Simulation summary

We ran PET-MAD-S 1.6 (machine-learned potential) on an ultrathin sheet of LuNbS6 (+3% uniaxial strain in its plane, at right angles to a shortest lattice vector) and found that its energy relative to the unstrained cell is 5.186 meV/atom and its uniaxial stress, positive in tension is 2.311 N/m.
When 2H-tin(IV) sulfide (-2.4% biaxial strain in the (0001) plane) is calculated with DFT-LDA, the energy relative to the unstrained cell is 12.88 meV/atom and the mean in-plane stress, positive in tension is -4.166 GPa.
We ran DFT-LDA on WMoS2Te2 (P-6m2) (-0.5% uniaxial strain along [0001]) and found that its energy relative to the unstrained cell is 0.125 meV/atom and its uniaxial stress, positive in tension is -0.301 GPa.
When Pb3Si (R3m) is calculated with DFT (PBE), the theoretical band gap is 0.00 eV.
When Bi2FeGaO6 (R3) is calculated with revPBE, the theoretical band gap is 0.82 eV.
We ran PBE+U on monoclinic Cr5Li4O16V3 (Cm, #8) and found that its formation energy is -2.40 eV per atom.
We ran DFT (PBE) on orthorhombic Ir2Mo3Pt2W (Pmm2, #25) and found that its volume is 15.2 Å³ per atom.
When orthorhombic FeMnPt2 (Pmmm, #47) is calculated with PW91 (remark: not the ground state; doubtful: it includes the strain energy of another functional's geometry), the formation energy is -0.31 eV per atom.